Computed values

Task: estimate the r²SCAN result for Cr6C3N (C2/m).
Answer: electrons per atom (filled shells, Cr 3d) 4.8, band centre from the Fermi level (filled shells, Cr 3d) -2.85 eV, electrons per atom (filled shells, C 2p) 3.3, band centre from the Fermi level (filled shells, C 2p) -4.68 eV, electrons per atom (filled shells, N 2p) 4.1 and band centre from the Fermi level (filled shells, N 2p) -6.11 eV

Q: What does r2SCAN+rVV10 give for SbAs3Se6 (P21/m)?
A: The electrons per atom (filled shells, Sb 5s) is 1.9, the band centre from the valence band top (filled shells, Sb 5s) is -8.62 eV, the electrons per atom (filled shells, Sb 5p) is 2.5, the electrons per atom (filled shells, As 4s) is 1.9, the band centre from the valence band top (filled shells, As 4s) is -10.35 eV and the electrons per atom (filled shells, As 4p) is 2.7.